Calculated properties

Calculations on AlCr4S8 in F-43m, No. 216 with DFT-r2SCAN yield a mean Bader basin volume (Al) of 5.5 Å³, a mean Bader basin volume (Cr) of 9.5 Å³ and a mean Bader basin volume (S) of 24.7 Å³.
Calculations on Na4Cd3MoO8 in R-3m, No. 166 with DFT-r2SCAN yield a mean Bader basin volume (Na) of 8.2 Å³, a mean Bader basin volume (Cd) of 14.8 Å³, a mean Bader basin volume (Mo) of 8.7 Å³ and a mean Bader basin volume (O) of 14.4 Å³.
With DFT-r2SCAN, we obtain for Ba2SrPt2 in P4/mbm, No. 127 a mean Bader basin volume (Ba) of 28.0 Å³, a mean Bader basin volume (Sr) of 28.5 Å³ and a mean Bader basin volume (Pt) of 37.6 Å³.
Calculations on Y2Mg3Cu9 in C222, No. 21 with DFT-r2SCAN yield a mean Bader basin volume (Y) of 15.4 Å³, a mean Bader basin volume (Mg) of 5.9 Å³ and a mean Bader basin volume (Cu) of 18.9 Å³.
With DFT-r2SCAN, we obtain for V2Zn2Ga in Cmcm, No. 63 a mean Bader basin volume (V) of 12.3 Å³, a mean Bader basin volume (Zn) of 14.7 Å³ and a mean Bader basin volume (Ga) of 16.7 Å³.
Calculations on Rb3K4AgF8 in C2/m with DFT-r2SCAN yield a mean Bader basin volume (Rb) of 24.7 Å³, a mean Bader basin volume (K) of 19.5 Å³, a mean Bader basin volume (Ag) of 22.7 Å³ and a mean Bader basin volume (F) of 17.2 Å³.
Calculations on FrSO3F in P21/c, No. 14 with DFT-r2SCAN yield a mean Bader basin volume (Fr) of 40.3 Å³, a mean Bader basin volume (S) of 3.9 Å³, a mean Bader basin volume (O) of 18.8 Å³ and a mean Bader basin volume (F) of 16.5 Å³.
With r2SCAN+rVV10, we obtain for C19H10O3 in P-1 a mean Bader basin volume (C) of 9.9 Å³, a mean Bader basin volume (H) of 6.5 Å³ and a mean Bader basin volume (O) of 15.3 Å³.
With r2SCAN+rVV10, we obtain for C12H13CuN3O6 in P-1, No. 2 a mean Bader basin volume (N) of 10.1 Å³, a mean Bader basin volume (H) of 4.8 Å³, a mean Bader basin volume (Cu) of 10.4 Å³, a mean Bader basin volume (C) of 10.1 Å³ and a mean Bader basin volume (O) of 16.3 Å³.
Calculations on LiSc(CN2)2 in Pbcn, No. 60 with DFT-r2SCAN yield a mean Bader basin volume (Li) of 3.5 Å³, a mean Bader basin volume (Sc) of 8.8 Å³, a mean Bader basin volume (C) of 6.2 Å³ and a mean Bader basin volume (N) of 16.8 Å³.
With DFT-r2SCAN, we obtain for ZrRhPdCu in F-43m a mean Bader basin volume (Zr) of 12.3 Å³, a mean Bader basin volume (Rh) of 18.5 Å³, a mean Bader basin volume (Pd) of 17.9 Å³ and a mean Bader basin volume (Cu) of 12.6 Å³.
With DFT-r2SCAN, we obtain for SrAlRuO6 in P312, No. 149 a mean Bader basin volume (Sr) of 17.6 Å³, a mean Bader basin volume (Al) of 3.1 Å³, a mean Bader basin volume (Ru) of 8.9 Å³ and a mean Bader basin volume (O) of 14.5 Å³.
Calculations on ZrVGe in I4/mmm, No. 139 with DFT-r2SCAN yield a mean Bader basin volume (Zr) of 15.5 Å³, a mean Bader basin volume (V) of 13.1 Å³ and a mean Bader basin volume (Ge) of 22.7 Å³.
Calculations on Ba12PdAu6 in R-3, No. 148 with DFT-r2SCAN yield a mean Bader basin volume (Ba) of 38.0 Å³, a mean Bader basin volume (Pd) of 47.2 Å³ and a mean Bader basin volume (Au) of 54.2 Å³.
Calculations on Ca3CeTi4O12 in Pm, No. 6 with r2SCAN+U yield a mean Bader basin volume (Ca) of 11.5 Å³, a mean Bader basin volume (Ce) of 16.3 Å³, a mean Bader basin volume (Ti) of 6.9 Å³ and a mean Bader basin volume (O) of 12.6 Å³.
With DFT-r2SCAN, we obtain for Na2Pt3Ga in R-3m, No. 166 a mean Bader basin volume (Na) of 8.3 Å³, a mean Bader basin volume (Pt) of 24.4 Å³ and a mean Bader basin volume (Ga) of 14.3 Å³.
Calculations on Li2PdAl in F-43m with DFT-r2SCAN yield a mean Bader basin volume (Li) of 3.4 Å³, a mean Bader basin volume (Pd) of 34.3 Å³ and a mean Bader basin volume (Al) of 14.8 Å³.
Calculations on Pd8PtGe2 in C2/m, No. 12 with DFT-r2SCAN yield a mean Bader basin volume (Pd) of 15.3 Å³, a mean Bader basin volume (Pt) of 18.0 Å³ and a mean Bader basin volume (Ge) of 12.3 Å³.
Calculations on anti-Ruddlesden–Popper Ba4As2O in I4/mmm with r2SCAN+rVV10 yield a mean Bader basin volume (Ba) of 28.6 Å³, a mean Bader basin volume (As) of 48.5 Å³ and a mean Bader basin volume (O) of 15.7 Å³.
Calculations on C17H11FN4O3S2 in P-1, No. 2 with r2SCAN+rVV10 yield a mean Bader basin volume (C) of 9.5 Å³, a mean Bader basin volume (H) of 6.1 Å³, a mean Bader basin volume (O) of 17.5 Å³, a mean Bader basin volume (N) of 11.4 Å³, a mean Bader basin volume (S) of 25.2 Å³ and a mean Bader basin volume (F) of 16.2 Å³.
With DFT-r2SCAN, we obtain for Mg5RhCu4 in P4/mmm, No. 123 a mean Bader basin volume (Mg) of 5.7 Å³, a mean Bader basin volume (Rh) of 26.1 Å³ and a mean Bader basin volume (Cu) of 24.1 Å³.
With DFT-r2SCAN, we obtain for Sr4ZnSi3 in Pmm2 a mean Bader basin volume (Sr) of 22.3 Å³, a mean Bader basin volume (Zn) of 33.6 Å³ and a mean Bader basin volume (Si) of 35.9 Å³.
With r2SCAN+rVV10, we obtain for Y8Sb3PTe4 in R-3m, No. 166 a mean Bader basin volume (Y) of 16.8 Å³, a mean Bader basin volume (Sb) of 40.7 Å³, a mean Bader basin volume (P) of 33.6 Å³ and a mean Bader basin volume (Te) of 41.3 Å³.
Calculations on CsKHI3 in Cmcm, No. 63 with r2SCAN+rVV10 yield a mean Bader basin volume (Cs) of 41.3 Å³, a mean Bader basin volume (K) of 23.3 Å³, a mean Bader basin volume (H) of 5.6 Å³ and a mean Bader basin volume (I) of 61.1 Å³.